First-principles data

| Crystal | Symmetry | Theory | Result |
|---|---|---|---|
| Fe9 Ga2 Ge3 Te8 | P3m1 | DFT-r2SCAN | D_calc 6.38 g cm⁻³; decomposition energy ΔEd (compound minus competing phases) 59 meV atom⁻¹; cohesive energy 3.63 eV per atom; total density of states (TDOS) at EF 0.41 per eV per atom |
| Al1 Ga1 Li1 Sb1 Si1 | R3m | DFT-r2SCAN | D_calc 3.87 g cm⁻³; decomposition energy ΔEd (compound minus competing phases) 57 meV atom⁻¹; cohesive energy 3.27 eV per atom |
| Bi1 O5 Sc4 | I-4m2 | DFT-r2SCAN | D_calc 5.25 g cm⁻³; decomposition energy ΔEd (compound minus competing phases) 162 meV atom⁻¹; cohesive energy 6.43 eV per atom; total density of states (TDOS) at EF 0.09 per eV per atom |
| Cd3 Mn1 O4 | Pm-3m | r2SCAN+U | D_calc 7.51 g cm⁻³; decomposition energy ΔEd (compound minus competing phases) 32 meV atom⁻¹ |